Computed values

SrFe2O6 [#193]
functional: r2SCAN+SOC
remark: not the ground state
magnetic moment per atom: 0.67 Bohr magnetons per atom

TaMoCo4Al2 [#123], +1.5% equibiaxial strain in (001), other strain components zero
functional: MGGAC
magnetic moment per atom: 0.62 Bohr magnetons per atom